With ωB97M-V without VV10//ωB97X-D3(BJ), we obtain for gaseous Cr(CO)5 (name: pentacarbonylchromium) (remark: not checked against measurements) a mean static electronic polarisability of 16.8 Å3. Calculations on the second intermediate in the aqueous cleavage of the Ge-Ge bond of GeH(GeH3)F-GeH3 (a cluster model of germanium) by OH⁻ (3 further explicit waters, etchant at 1 mol/L, associative path; at this point: with the bond broken and a new group on the center) with ωB97M-V/SMD//B3LYP-D4 yield an IAO partial charge of the central Ge of 1.07 e, an IAO atomic charge on the departing Ge atom of -0.38 e and a WBI of the newly formed Ge–O bond of 0.80. With rev-vdW-DF2, we obtain for SiN(C(CH$_{3}$)(NCH$_{3}$))(CH$_{3}$) adsorbed at the (10$\bar{1}$1) facet of Ru (remark: some starts fell apart, so it may be short-lived) a net charge of the adsorbed species by Bader analysis of -0.05 e, a work function change upon adsorption at one adsorbate per 0.93 nm² of -1.23 eV and a highest harmonic wavenumber of the adsorbate of 3031 cm-1. With scalar-relativistic r2SCAN, we obtain for an isolated pair of neutral Co and Mo atoms (lowest electronic state found, the interaction energy over the bare nuclei's repulsion) (remark: not checked against measurements) a screening function at an interatomic distance of 0.6 Å of 0.0366, a screening function at an interatomic distance of 0.7 Å of 0.0229 and a screening function at an interatomic distance of 0.8 Å of 0.0145. With DD-PBE0 on HSE06 geometries, we obtain for interstitial Tc in diamond cubic Si (space group Fd-3m) (charge 0, spin 1/2, about D2d symmetry, nucleus: Si with 4 Si at 2.36 Å, 5.93 Å from the atom with the most spin, mean of 8 alike) (remark: sensitive to the k-mesh; the isotropic part lacks core polarization) a ²⁹Si Fermi contact term of -8.82 MHz and a b(²⁹Si) (A∥ = a + 2b) of -0.57 MHz. Calculations on substitutional N on the O site paired with a Cu interstitial (N$_\text{O}$–Cu$_\text{i}$) in α-quartz silica (charge +2, spin 1, about C1 symmetry, nucleus: Cu with 1 N at 1.85 Å and 2 O at 1.91 to 2.21 Å, part of the defect, 1.85 Å from the atom with the most spin) with HSE06 (remark: transition-metal guests' couplings missed their lab check; much of the isotropic part may be the PAW potential's error; the orbital term is left out, and may be large) yield an isotropic ⁶³Cu HFCC of 245 MHz. With r2SCAN+rVV10, we obtain for wurtzite AlN doped with 33.3% In on the cation sites ((0001) epitaxial film, biaxial strain of +1%, alloy modelled by one Al$_{32}$In$_{16}$N$_{48}$ SQS, spatially uniform P reversal passing through hexagonal BN-like layers) (remark: this method missed its lab check; real films switch at far lower fields) a theoretical intrinsic coercivity from the steepest slope of the polarization-reversal path, forward of 36.7 MV/cm and a theoretical intrinsic coercivity from the steepest slope of the polarization-reversal path, backward of 37.2 MV/cm. With r2SCAN, we obtain for aluminum (Al) (space group No. 225) (biaxial tension, ε$_{xx}$ = ε$_{yy}$, σ$_{zz}$ = 0, z ⊥ (111)) a stored elastic energy when biaxially strained by 0.8% of 1.1 meV per atom, a stored elastic energy when biaxially strained by 2% of 6.2 meV per atom, a stored elastic energy when biaxially strained by 4% of 22.4 meV per atom, a stored elastic energy when biaxially strained by 6% of 46.2 meV per atom, a stored elastic energy when biaxially strained by 8% of 75.4 meV per atom and a stored elastic energy when biaxially strained by 10% of 107.9 meV per atom. With LDA on r2SCAN+rVV10 geometries, we obtain for a free-standing (111) slab of monoclinic (P21/c) ZrO$_{2}$ with 10 cation layers (bare surfaces) (remark: not checked against measurements) a surface energy γ (mean of both faces) of 1.5 J/m^2, an energy with respect to the bulk monoclinic (P21/c) phase of 234.7 meV per cation and a vacuum-level difference ΔE$_{vac}$ between the two sides (absolute value) of 0.00 eV. Calculations on an H atom (of a hydroxyl; nearest O at 0.972 and 2.32 Å; its O has Zn at 1.91 Å (which has 3 O), Ga at 1.95 Å (4 O)) at interstitial H (charge +1; as a hydroxyl; nearest metals Zn at 2.4 Å, Ga at 2.5 Å, Zn at 2.7 Å, Zn at 3.3 Å and Zn at 3.3 Å) in amorphous InGaZnO4 of low density (4.75 g/cm³) with HSE06 on r2SCAN geometries (remark: such values missed their lab check, which had only other elements; a learned potential made the glass; includes a lasting rearrangement of the glass) yield a C_Q (e²qQ/h) of ²H of 0.281 MHz and an EFG asymmetry parameter η of 0.07. Calculations on the reaction CH3C(O)2CHC(CH2)O* + O* → CH3C(O)2CC(CH2)O* + OH* on Rh(211) with r2SCAN+rVV10//rev-vdW-DF2 (remark: not checked against measurements; the slab's lower magnetic state isn't used) yield a reaction energy for separately adsorbed reactants and products of -0.09 eV. Calculations on Ag$_\text{i}$ migration in tantalum nitride (TaN) (space group No. 187) with r2SCAN (remark: not checked against measurements; a lower, disordered structure isn't counted) yield a migration barrier within the (001) plane of 1.81 eV, an E$_{m}$ (3D), upper bound of 3.82 eV, a solution energy at the highest saddle point, relative to bulk Ag of 16.38 eV, a ΔE (true interstitial − most stable form, on a host atom's site) of 0.40 eV and a direct interstitial hopping barrier (no intermediate substitutional configuration) of 2.74 eV.